- Cd6S7Zn [R3, #146], neutral sulfur vacancy (V_S) (site 1 of 3), 28-atom supercell, referenced to the pure elements: PBE+D3 (remark: doubtful: it includes the strain energy of another functional's geometry) defect formation energy 2.4 eV
- ordered AlTe0.5Se0.5, substitutional chlorine on the selenium site (Cl_Se) in a sheet, substitution level 1/9: DFT-PBEsol substitution energy 0.9 eV
- CaBe2As2 [P-3m1]: HSE06@PBE theoretical smallest direct gap 2.259 eV
- As2W (100) surface [C2/m, #12], d_slab = 8.0 Å: DFT-PBEsol density of states within about 0.2 eV of the Fermi level 0.680 states/eV per atom
- AlCuTi2 (110) surface [Pmmm, #47], d_slab = 9.2 Å: DFT-r2SCAN mean distance to the nearest neighbour 2.653 Å, distance between the film's outermost nuclei 7.208 Å, shortest distance between two atoms 2.624 Å
- C3NbV2 [Immm, #71]: PET-MAD-S 1.6 (machine-learned potential) volume 10 Å³/atom
- ordered Hf0.5Zr0.5C (10-10) surface [R-3m, #166], d_slab = 4.7 Å: DFT-PBEsol surface energy 4.2 J/m2
- BiSb2ScTe6 [Cm, #8]: PET-OMAD-S+D3(BJ) (machine-learned potential) lowest optical phonon at the zone centre (negative if imaginary) 39.50 cm⁻¹
- B2 CsH (110) surface, d_slab = 5.4 Å: DFT-HSE06 theoretical smallest direct gap 3.464 eV; vs experiment: CsH (Fm-3m): band gap 4.4 eV (at zero pressure)
- wurtzite InN (10-10) surface, d_slab = 6.1 Å: DFT (LDA) (remark: doubtful: it includes the strain energy of another functional's geometry) surface energy 1.4 J/m2
- ordered WSe1.25S0.75 [Cm, #8], neutral sulfur vacancy (V_S) (site 1 of 3), 24 atoms per supercell: HSE03 theoretical widest gap near the Fermi level 0.942 eV, theoretical gap between filled and empty levels 0.942 eV
- OsCoSb4 [P2/m]: PET-OMat-S (machine-learned potential) (remark: without LO-TO splitting) top optical phonon 254 cm-1
- Pb2Se2SnTe (100) surface [Immm, #71], d_slab = 4.3 Å: DFT-PBEsol theoretical smallest direct gap 0.592 eV
- LaMg2Ni (001) surface [Cmcm, #63], d_slab = 8.2 Å: DFT-PBEsol theoretical band gap 0.0 eV
- Br6GeZn [R3, #146]: PET-MAD-S 1.6+D3(BJ) (machine-learned potential) volume 27 Å³/atom
- ordered ZnS0.5Te0.5 [P3m1, #156], neutral zinc vacancy (V_Zn) (next to 3 S and 1 Te), 36-atom supercell, referenced to the pure elements: PET-OMat-S (machine-learned potential) defect formation energy 1.8 eV
- AlNb (010) surface [Cmmm, #65], d_slab = 12.9 Å: DFT-PBEsol surface energy 1.9 J/m2
- AlInNSb (11-20) surface [R3m, #160], d_slab = 5.8 Å: DFT (LDA) (remark: doubtful) density of states within about 0.2 eV of the Fermi level 0.146 states/eV per atom
- Li2Si3Zn (11-20) surface [P3m1, #156], d_slab = 8.1 Å: DFT-PBE work function 4.1 eV
- InN2Y (001) surface [I41/amd, #141], d_slab = 11.6 Å: LAK electron affinity 3.4 eV
- scheelite-type YVO4 [I41/a], (001) surface, 5.6 Å film: DFT-r2SCAN theoretical smallest direct gap 3.510 eV; vs experiment: bulk YVO4 (I41/amd): band gap 3.5 eV (host of activated phosphor)
- bcc Fe [Im-3m], (001) surface, 12.7 Å film: DFT-PBE surface energy 2.6 J/m2; vs experiment: Fe (δ, Im-3m): mean surface energy 2.08 J/m² (solid at melting point)
- vacancy-ordered double perovskite Cl6Rb2Ti [Fm-3m, #225]: HSEsol theoretical smallest direct gap 3.471 eV
- α-MoSi2 (110) surface, d_slab = 11.4 Å: PET-OMat-S (machine-learned potential) surface energy 2.0 J/m2
- ordered In0.5Ga0.5N (11-20) surface [R3m, #160], d_slab = 8.5 Å: DFT-PBE ionization energy 5.2 eV
- Cu5Ni2 (100) surface [C2/m, #12], d_slab = 4.1 Å: PET-OMat-S (machine-learned potential) surface energy 1.9 J/m2
- Br2NbS2 [P-1, #2], ultrathin sheet, 1-layer: HSE06@PBE electron affinity 3.4 eV
- BaTe, (110) slab, about 10 Å thick, with strontium in place of the outermost barium: DFT-PBEsol mean distance to the nearest neighbour 3.268 Å, height between the outermost atoms 7.267 Å, distance from a replaced site to the nearest atom of the rest of the film 3.194 Å
- Cd2SeTe [R3m]: DFT-PBEsol lattice constant a 4.437 Å, lattice constant c 21.73 Å, density 5.802 g/cm³, mean distance to the nearest neighbour 2.673 Å, shortest distance between two atoms 2.626 Å
- ordered W0.5Mo0.5Si2, (100) slab, t_film ≈ 8 Å, surface ∥ parent {001}_tet: DFT-PBE density of states within about 0.2 eV of the Fermi level 0.546 states/eV per atom
- Ni3Sn2 [Pnma], (100) surface, 10.6 Å film: DFT-r2SCAN density of states within about 0.2 eV of the Fermi level 0.631 states/eV per atom
- NbSi6Ta2 [C222, #21], neutral niobium vacancy (V_Nb), 36 atoms per supercell: DFT-r2SCAN density of states within about 0.4 eV of the Fermi level 0.284 states/eV per atom